First-principles data

HSE06 + transition-state theory with a kT/h prefactor predicts that a Si dangling bond (backed by three O) near the interface of SiO2 on Si0.5Ge0.5(001) strained to Si (3.6 Å into the amorphous SiO2 from interface 2, total charge +1, reaction: Si-H + H on an anion → bare Si + H2) (remark: one path at one site in one model; this method missed its lab check) has a log10 of the ZPE-corrected forward rate constant in s⁻¹ at 125 °C of 4.9, a log10 of the ZPE-corrected forward rate constant in s⁻¹ at 400 °C of 8.4, a log10 of the ZPE-corrected reverse rate constant in s⁻¹ at 125 °C of 8.5 and a log10 of the ZPE-corrected reverse rate constant in s⁻¹ at 400 °C of 10.5.

transition-state theory on r²SCAN+rVV10 predicts that the reaction MoO2Br2 → MoO2Br* + Br* on amorphous Ta$_{2}$O$_{5}$ surface with an OH density of 4.7 nm⁻² (1.27 nm² surface unit cell, gas-phase pressure of 10 Pa) (remark: this method missed its lab check on sticking probabilities; a higher saddle may lie on the way; includes a surface proton's move; one patch of a glass that a learned potential made; other bonds change too; the saddle may be that of another motion; the slab has a lower form; with estimated vibrations) has a base-10 logarithm of the Arrhenius A factor for reaction from the adsorbed precursor state in s⁻¹ at 250 °C of 13.5 and a log10 k$_{fwd}$ (k$_{fwd}$ in s⁻¹, adsorbed reactant) at 250 °C of 11.5.